{"formula": "CsYCdSe3", "sg": "Cmcm, orthorhombic", "xc": "r2SCAN+rVV10", "effective mass of electrons [m_e]": 0.60}